Computed values

crystal; symmetry; method; result
iridium antimonide (IrSb2); No. 14; r2SCAN+rVV10; "mean linear thermal expansion at 300 K in the full quasi-harmonic approximation by r2SCAN 6.4 10⁻⁶/K; share of the positive part of the expansion at 300 K that modes with a negative Grüneisen parameter cancel, by r2SCAN 0.00 %"
Ge2O7Sr2Zn melilite; -; G₀W₀@r2SCAN; calculated least direct gap by G0W0, before the exciton 6.04 eV